Computed values

When Nb5CrGa2 in P-4m2 is calculated with GGA-PBEsol, the calculated density is 8.496 g/cc, the average distance from each atom to its closest neighbor is 2.580 Å, the cell length a is 5.055 Å, the lattice parameter c is 5.017 Å, the average bond length from Cr to its 14 closest atoms is 2.925 Å and the average bond length from Nb to its 14 closest atoms is 2.931 Å.
When a (100) slab of ordered KCl₀.₆Br₀.₄ in C2/m (6.6 Å film) is calculated with GGA-PBE, the electron affinity (EA) is 2.11 eV.
When Hg₄SeTe₂S in Pm is calculated with GGA-PBEsol, the B0 is 47 GPa.
We ran LDA on a Hf_{Zr} center in WZrC₂ in R3̄m (1 in 7) and found that its density of states N(E) averaged over approximately EF ± 0.4 eV is 0.293 states/eV per atom.